Al2AsP (P-4m2), Al vacancy / r2SCAN with HSE06 band edges (remark: further charges may be stable) / number of singly occupied orbitals in the +3 charge state: 0.00 / number of singly occupied orbitals in the +1 charge state: 0.00 / number of singly occupied orbitals in the -1 charge state: 2 / number of singly occupied orbitals in the -2 charge state: 1
AgScP2Se6 (P-31c), (0001) surface, ending in 3 Se over P, from the bulk band edges / hybrid DFT (HSE06) / electron affinity: 3.80 eV